Simulation summary

[DFT (r2SCAN)] YAsTe [P4/nmm], neutral Y vacancy, 48-atom cell (remark: doubtful: the cells may differ in a second way, such as a distortion that only some of them made, so their differences needn't come from the stated change): electronic DOS in a window of about ±0.4 eV centered on the Fermi energy = 0.354 states/eV per atom
[r2SCAN+SOC] Au₂PdMg₈ (001) surface [Immm, no. 71], 12.5 Å slab: electronic DOS in a window of about ±0.2 eV centered on the Fermi energy = 0.362 states/eV per atom
[DFT (r2SCAN)] GaZn₄Au₃La₂ [P4̄m2, no. 115], neutral Au vacancy (VAu) (4-fold site), calculated in a cell of 30 atoms: electronic DOS in a window of about ±0.4 eV centered on the Fermi energy = 0.567 states/eV per atom
[r2SCAN+SOC] Ir₃Ru (110) surface [P4/mmm, no. 123], 3.8 Å slab: E_vac − EF = 5.5 eV
[r2SCAN+D3(BJ)] SnTaHfSe₆ [P3m1, no. 156], vanadium substituting for Ta, 1/4 substitution (remark: doubtful: the cell may not be fully relaxed): electronic DOS in a window of about ±0.4 eV centered on the Fermi energy = 0.180 states/eV per atom
[DFT-PBEsol] Ag₈Au (100) surface [I4/mmm, no. 139], 12.9 Å slab: E_surf = 1.2 J/m^2
[SG4] In₂PtRhBa [P4/nmm, no. 129] (remark: doubtful: it includes the strain energy of another functional's geometry): ΔEf = -0.5 eV/atom
[SOGGA11] Co₂IrRu₂ [R3m, no. 160], Au substituting for Co (AuCo) (next to 6 Co and 6 Ru), dopant: Au, 25%: electronic DOS in a window of about ±0.4 eV centered on the Fermi energy = 1.310 states/eV per atom, spin polarization around the Fermi energy = -5.51 %, maximum site-projected spin moment = 1.068 Bohr magnetons
[DFT (r2SCAN)] Rh₂MnSb [I4/mmm, no. 139], Re substituting for Mn (ReMn), 1/8 substitution: a-axis length = 4.121 Å, lattice parameter c = 7.226 Å, ⟨d⟩ from the doped site to its 12 NNs = 2.790 Å, relative variation of the volume per atom = 0.289 %
[DFT (r2SCAN)] ZnMgLi₂N₂ (112̄0) surface [R3m, no. 160], 8.7 Å slab: E_vac − E_VBM = 3.7 eV
[DFT-PBEsol] Ag3SeF2 [Immm], neutral He interstitial, 30-atom cell: maximum host-atom displacement = 0.836 Å
[hybrid DFT (HSE06)] Bi₂InPd₆ (101̄0) surface [P6̄2m, no. 189], 13.0 Å slab: electronic DOS in a window of about ±0.2 eV centered on the Fermi energy = 0.239 states/eV per atom
[hybrid DFT (HSE06)] Pb₃SeSTe [C2/c, no. 15]: calculated energy band gap = 0.8 eV
[r2SCAN+D3(BJ)] InGa3Se4 [P63mc], Cd substituting for Ga (site 3 of 3), 1 in 18 (remark: doubtful): total magnetic moment per cell = 0.125 Bohr magnetons, maximum site-projected spin moment = 0.019 Bohr magnetons
[optB88-vdW] In₆Ir₄Sr (001) surface [I4̄2m, no. 121], 15.0 Å slab (remark: doubtful: it includes the strain energy of another functional's geometry): E_surf = 1.4 J/m^2
[optB88-vdW] Hf₂CN₄ (112̄0) surface [P3̄m1, no. 164], 5.3 Å slab: E_vac − E_VBM = 5.1 eV
[HSEsol] CsMnO6At [P312], neutral Li interstitial, 27-atom cell: calculated energy gap between occupied and unoccupied states = 0.000 eV, total magnetic moment per cell = 8 Bohr magnetons, maximum site-projected spin moment = 2.862 Bohr magnetons
[HSE12s] Cu₇Ag₂ [R3̄, no. 148], Pd substituting for Cu (PdCu) (next to 6 Ag and 6 Cu), 1/28 substitution: electronic DOS in a window of about ±0.4 eV centered on the Fermi energy = 0.229 states/eV per atom
[AM05] Ni₃Pd₂PtMnFe [Pm, no. 6]: total magnetic moment per atom = 1.2 μB per atom
[rev-vdW-DF2] WTa₂Ge₆ (001) surface [C222, no. 21], 13.4 Å slab: calculated energy band gap = 0.0 eV
[PET-OMat-S+D3(BJ) (machine-learned potential)] AlAuS₂ [R3̄m, no. 166]: arithmetic mean of the Voigt and Reuss shear moduli = 20.75 GPa, isotropic Young's modulus in the Voigt–Reuss–Hill (VRH) scheme = 57.72 GPa, elastic stiffness c11 = 120.3 GPa, elastic stiffness c12 = 42.23 GPa, elastic stiffness c13 = 53.67 GPa, elastic stiffness c33 = 336.7 GPa
[r2SCAN+rVV10] Pb₄SSe₃ [Pmm2, no. 25], neutral interstitial S (Sᵢ), 32-atom supercell, elemental reference states: defect formation enthalpy ΔHf = 1.2 eV
[DFT (r2SCAN)] Hf2MoZn2 [Cmmm], (100) surface, 5.4 Å film: E_surf = 1.9 J/m^2
[HISS] ZrYN₂ [P4/mmm, no. 123]: electronic DOS in a window of about ±0.4 eV centered on the Fermi energy = 0.191 states/eV per atom